r²SCAN run on Hf8C4N3 (space group C2/m, #12) finished: calculated density = 13.07 g/cc, formation energy ΔEcp relative to the most competing phases = 0 meV atom⁻¹, atomization energy per atom = 7.85 eV/atom, electronic density of states at the Fermi level N(EF) = 0.21 per eV per atom
r²SCAN with independent particles and HSE06's gap run on Sb3AsS6 (space group Pmc21) finished: variation of the optical absorption onset with polarisation = 0.11 eV, independent-particle electronic dielectric constant = 13.09, maximum theoretical power conversion efficiency (PCE) of a solar absorber layer 500 nm thick = 27.3 %, α at λ = 589 nm = 12.72 per μm
r²SCAN+rVV10 run on NiVTe2 (space group P-3m1), (01-12) surface finished: electron work function = 4.8 eV
r²SCAN run on neodymium mercury sulfide Nd4HgS2 (space group R-3m, #166) finished: calculated density = 7.02 g/cc, formation energy ΔEcp relative to the most competing phases = 92 meV atom⁻¹, electronic density of states at the Fermi level N(EF) = 0.59 per eV per atom
HSE06 run on BaTiTeO6 (space group P312, #149) finished: calculated energy gap = 4.2 eV
r²SCAN, with independent particles run on body-centered cubic vanadium metal finished: thin-film extinction coefficient (k) at λ = 248 nm = 3.68, film RI at 248 nm = 1.03
r²SCAN, from the optical spectrum run on lanthanum zinc silicide La3ZnSi3 (space group Imm2, #44) finished: plasma frequency of the Drude term = 1.81 eV
r²SCAN run on Sc5Pt2Sb (space group I4/mcm), (114) surface finished: electron work function = 3.5 eV
r²SCAN run on PmS2 (space group P21/c) finished: bulk elastic modulus = 82 GPa
ensemble Monte Carlo (on r²SCAN's valleys corrected by HSE06) run on ZnBeSi2N4 (space group Pc, #7), bands: hse06, direction: fastest, kelvin: 300, field: 100, length: 50 finished: Monte Carlo electron mobility along the field = 500 cm² V⁻¹ s⁻¹
linear response in r²SCAN run on L12 Zr3Al finished: r2SCAN electron-phonon coupling strength = 0.45
r²SCAN run on Zr4CN (space group Imma, #74) finished: bulk elastic modulus = 139 GPa